Computed values

When tetragonal (P42/nmc) ZrO2 with Sn on 3.12% of the cation sites (stress-free, one quasi-random Zr31SnO64 cell) is calculated with r2SCAN+rVV10, the mean Born effective charge of Sn is 4.44 e, the mean Born effective charge of Zr is 5.44 e and the mean Born effective charge of O is -2.70 e.
When B on Ge's site next to interstitial H in zinc-blende SiGe (F-43m) (an ordered alloy, charge -1, spin 1/2, about C3v symmetry, nucleus: Ge with 4 Si at 2.40 to 2.41 Å, 5.87 Å from the atom with the most spin, mean of 3 alike) is calculated with PBEsol on HSE06 geometries (remark: this charge is never the stable one; probably depends on the cell's size; the isotropic part lacks core polarization), the isotropic ⁷³Ge hyperfine coupling a is -22.1 MHz and the axial ⁷³Ge hyperfine coupling b (A∥ = a + 2b) is -0.36 MHz.
When Si-H bond cleavage in Si(GeH₃)F₂-H (SiGe cluster model) by aqueous HF (3 further explicit waters, etchant at 1 mol/L, associative path) is calculated with ωB97M-V/SMD//B3LYP-D4 (remark: this method missed its lab check; in ωB97M-V/SMD it lies below a neighboring minimum, so is no barrier from that side), the Gibbs energy of the first transition state relative to the separated reactants (Si-F forms and H transfer, 25 °C) is 24.9 kJ/mol.
When v_In–Hᵢ in IGZO (InGaZnO₄) (P2/m) (Ga and Zn ordered in rows, charge -1, spin 1/2, on the In site with 6 O at a mean 2.19 Å, about Cs symmetry, nucleus: Zn with 5 O at 1.97 to 2.20 Å, 2.02 Å from the atom with the most spin) is calculated with DD-PBE0 on HSE06 geometries, the quadrupole coupling eQVzz/h of ⁶⁷Zn is -7.80 MHz and the net spin on the atom (in its Voronoi cell) is 0.007 electrons.